Calculated properties

crystal & symmetry & functional & remark & heat of formation [eV per atom] \\
\hline
Ag2NiGeSe4 & Pmn21 & r2SCAN & - & -0.18 \\
AgK$_5$O$_2$Se & No. 123 & r2SCAN & - & -1.16 \\
Li2MgCdF6 & P4/mmm & r2SCAN+D4 & doubtful: it includes the strain energy of another functional's geometry & -2.83 \\
In$_3$Y$_3$Zn$_2$ & No. 189 & optPBE-vdW & doubtful: it includes the strain energy of another functional's geometry & -0.42 \\